Simulation summary

Ni7PtSn8 in P-3m1, #164 was studied in PET-OMat-S (machine-learned potential), where its volume equals 17.9 A^3/atom.

MnPb2 in I4/mcm, #140 was studied in TASK (remark: not the ground state), where its N(E) within ~0.4 eV of EF equals 0.490 states/eV per atom, its spin polarization P close to the Fermi level equals -33.12 % and its max. atomic spin moment ms equals 4.114 Bohr magnetons.